1. W (No. 229), randomly distributed Hf_W substitutional defects, defect-to-lattice-site ratio 3.0:100: PBEsol root-mean-square displacement of the atoms from their lattice sites 0.02 Å, largest principal strain against the perfect crystal at equal volume (in any cell, uncertain by up to 2 points) 0.1 %
2. nickel silicide (NiSi) (No. 62), randomly distributed W_Ni substitutional defects, concentration 24% on the nickel sublattice, 12.0 per 100 sites overall: PBEsol (remark: a cell changed shape, which a film might not allow) root-mean-square displacement of the atoms from their lattice sites 0.17 Å, largest principal strain against the perfect crystal at equal volume (in any cell, uncertain by up to 2 points) 8.8 %
3. cobalt silicide (CoSi) (No. 198), random distribution of interstitial carbon, c = 6.2/100 per lattice site, FM starting guess: PBEsol (remark: the interstitials may not be on their most stable site; a cell changed shape, which a film might not allow; not fully relaxed) root-mean-square displacement of the atoms from their lattice sites 0.21 Å, largest principal strain against the perfect crystal at equal volume (in any cell, uncertain by up to 2 points) 3.0 %, mean number of Si neighbors of an interstitial 2.8, mean number of Co neighbors of an interstitial 3.2